Simulation summary

formula  space group  method  formation energy from the elements [eV/atom]
Sc3 Si2 Zn4  P-62m  PBEsol  -0.61